Within DFT (PBEsol), La4CSe3 [P2/c] (remark: without LO-TO splitting) is found to have a maximum zone-center phonon frequency (no LO-TO splitting) of 297 cm⁻¹. Within DFT (PBEsol), the Mg-Pd-Ag compound Mg4Pd2Ag3 [#164] (remark: without LO-TO splitting) is found to have a maximum zone-center phonon frequency (no LO-TO splitting) of 287 cm⁻¹.